KMgPCl6 in P312, +3.6% isotropic strain within the (10-10) plane / DFT-PBEsol / energy relative to the unstrained cell: 5.915 meV/atom / mean in-plane stress, positive in tension: 0.924 GPa